First-principles data

## Sc3Pd2Au (space group P4/mmm), on the lattice of Sc3Pd2Cu
DFT-LDA results
calculated band gap: 0.00 eV

## Sr3GeO5 (space group P-43m), at 20 GPa
hybrid DFT (HSE06) results
calculated band gap: 4.24 eV

## BaAg2S2 (space group I4/mmm)
DSH results
calculated band gap: 2.13 eV

## ordered Y2Se0.5S2.5 (space group P-1)
DFT (PBEsol) results
calculated band gap: 1.46 eV

## Al3GaPAsSb2 (space group Amm2)
hybrid DFT (HSE06) results
calculated band gap: 1.01 eV

## Sc4AsSe3 (space group Cmmm), +1% biaxial strain in the (001) plane
hybrid DFT (HSE06) results
calculated band gap: 0.00 eV

## KBaSeI (space group P4/mmm)
hybrid DFT (HSE06) results
calculated band gap: 3.21 eV

## tungsten dioxide (space group Fm-3m)
PBEsol+SOC results
calculated band gap: 0.00 eV